Computed values

* tetragonal Al4Co5Si in P4/mmm, No. 123: r2SCAN (remark: the magnetic order is undecided) maximum magnetic moment on an individual atom 0.73 Bohr magnetons, saturation magnetization 0.18 T, abs((N_↑ − N_↓)/(N_↑ + N_↓)) at EF 60 %, lowest energy among non-FM spin configurations, referenced to FM 1 meV per magnetic atom
* GdY17FeGa5O36 in Cm: r2SCAN (remark: the magnetic order is undecided) maximum magnetic moment on an individual atom 6.85 Bohr magnetons, saturation magnetization 0.03 T, lowest energy among non-FM spin configurations, referenced to FM -6 meV per magnetic atom
* orthorhombic Mn6Sr5NaO18 in Cmc21, No. 36: r2SCAN (remark: the magnetic order is undecided) maximum magnetic moment on an individual atom 2.37 Bohr magnetons, saturation magnetization 0.03 T, abs((N_↑ − N_↓)/(N_↑ + N_↓)) at EF 55 %, lowest energy among non-FM spin configurations, referenced to FM -65 meV per magnetic atom
* VNi12CuZn2 in P4/mmm: r2SCAN maximum magnetic moment on an individual atom 0.55 Bohr magnetons, saturation magnetization 0.28 T, abs((N_↑ − N_↓)/(N_↑ + N_↓)) at EF 68 %
* monoclinic Mn3Mg10O16 in C2/m, No. 12: r²SCAN+U maximum magnetic moment on an individual atom 2.65 Bohr magnetons, saturation magnetization 0.00 T, lowest energy among non-FM spin configurations, referenced to FM -1 meV per magnetic atom
* monoclinic MgGd2GeO6 in P21/c, No. 14: r2SCAN maximum magnetic moment on an individual atom 6.86 Bohr magnetons, saturation magnetization 0.00 T, lowest energy among non-FM spin configurations, referenced to FM -2 meV per magnetic atom
* orthorhombic Sc2Cu2O5 in Pna21, No. 33: PBEsol maximum magnetic moment on an individual atom 0.57 Bohr magnetons, saturation magnetization 0.00 T, lowest energy among non-FM spin configurations, referenced to FM -5 meV per magnetic atom
* Be2TiN2 in P-3m1: r2SCAN maximum magnetic moment on an individual atom 0.57 Bohr magnetons, saturation magnetization 0.00 T, abs((N_↑ − N_↓)/(N_↑ + N_↓)) at EF 4 %, lowest energy among non-FM spin configurations, referenced to FM -4.4 meV per magnetic atom
* rhombohedral PuYN2 in R-3m, No. 166: r2SCAN (remark: the magnetic order is undecided) maximum magnetic moment on an individual atom 4.22 Bohr magnetons, saturation magnetization 0.03 T, abs((N_↑ − N_↓)/(N_↑ + N_↓)) at EF 38 %
* Ba2CaRuO6 in Fm-3m: r2SCAN maximum magnetic moment on an individual atom 1.07 Bohr magnetons, saturation magnetization 0.16 T, abs((N_↑ − N_↓)/(N_↑ + N_↓)) at EF 100 %, lowest energy among non-FM spin configurations, referenced to FM 9 meV per magnetic atom
* tetragonal Fe2La2BaO7 in P42/mnm, No. 136: r²SCAN+U maximum magnetic moment on an individual atom 3.88 Bohr magnetons, saturation magnetization 0.00 T, lowest energy among non-FM spin configurations, referenced to FM -264 meV per magnetic atom
* triclinic Ti7Mg3LiSiO16 in P1, No. 1: r²SCAN+U maximum magnetic moment on an individual atom 0.68 Bohr magnetons, saturation magnetization 0.00 T, lowest energy among non-FM spin configurations, referenced to FM -9 meV per magnetic atom
* orthorhombic Hf2FeN4 in Cmcm, No. 63: r2SCAN maximum magnetic moment on an individual atom 2.73 Bohr magnetons, saturation magnetization 0.00 T, lowest energy among non-FM spin configurations, referenced to FM -161 meV per magnetic atom
* orthorhombic Os2FeMn in Cmcm, No. 63: r2SCAN maximum magnetic moment on an individual atom 3.06 Bohr magnetons, saturation magnetization 0.02 T, abs((N_↑ − N_↓)/(N_↑ + N_↓)) at EF 13 %
* orthorhombic RuNi2Ta in Cmcm, No. 63: r2SCAN maximum magnetic moment on an individual atom 0.33 Bohr magnetons, saturation magnetization 0.18 T, abs((N_↑ − N_↓)/(N_↑ + N_↓)) at EF 48 %, lowest energy among non-FM spin configurations, referenced to FM 5 meV per magnetic atom
* hexagonal Al3Rh2La in P6/mmm, No. 191: r2SCAN (remark: the magnetic order is undecided) maximum magnetic moment on an individual atom 0.11 Bohr magnetons, saturation magnetization 0.06 T, abs((N_↑ − N_↓)/(N_↑ + N_↓)) at EF 31 %
* monoclinic FeNi2Te4 in C2/m, No. 12: r2SCAN (remark: the magnetic order is undecided) maximum magnetic moment on an individual atom 2.95 Bohr magnetons, saturation magnetization 0.13 T, abs((N_↑ − N_↓)/(N_↑ + N_↓)) at EF 23 %, lowest energy among non-FM spin configurations, referenced to FM 3 meV per magnetic atom
* triclinic Ga18GdB5N24 in P1, No. 1: r2SCAN (remark: the magnetic order is undecided) maximum magnetic moment on an individual atom 6.80 Bohr magnetons, saturation magnetization 0.16 T, lowest energy among non-FM spin configurations, referenced to FM 0.0 meV per magnetic atom
* rhombohedral Mn2NiMgO6 in R-3, No. 148: r²SCAN+U maximum magnetic moment on an individual atom 2.62 Bohr magnetons, saturation magnetization 0.49 T, lowest energy among non-FM spin configurations, referenced to FM -40 meV per magnetic atom
* tetragonal Cu6KO8 in P42/nmc, No. 137: r2SCAN (remark: the magnetic order is undecided) maximum magnetic moment on an individual atom 0.42 Bohr magnetons, saturation magnetization 0.00 T, abs((N_↑ − N_↓)/(N_↑ + N_↓)) at EF 0.00 %, lowest energy among non-FM spin configurations, referenced to FM -1 meV per magnetic atom
* tetragonal Pt4Ni2MnTa in I4/mmm, No. 139: r2SCAN maximum magnetic moment on an individual atom 4.11 Bohr magnetons, saturation magnetization 0.00 T, abs((N_↑ − N_↓)/(N_↑ + N_↓)) at EF 0.00 %, lowest energy among non-FM spin configurations, referenced to FM -37.6 meV per magnetic atom
* monoclinic Ga3Ru2Mn in C2, No. 5: r2SCAN maximum magnetic moment on an individual atom 3.74 Bohr magnetons, saturation magnetization 0.00 T, abs((N_↑ − N_↓)/(N_↑ + N_↓)) at EF 0.00 %, lowest energy among non-FM spin configurations, referenced to FM -26 meV per magnetic atom
* hexagonal Rh3Co in P63/mmc, No. 194: r2SCAN maximum magnetic moment on an individual atom 2.29 Bohr magnetons, saturation magnetization 0.87 T, abs((N_↑ − N_↓)/(N_↑ + N_↓)) at EF 15 %, lowest energy among non-FM spin configurations, referenced to FM 127 meV per magnetic atom
* La4RuW5O24 in P1: HSE06 (remark: the magnetic order is undecided) maximum magnetic moment on an individual atom 0.80 Bohr magnetons, saturation magnetization 0.05 T, lowest energy among non-FM spin configurations, referenced to FM 0.0 meV per magnetic atom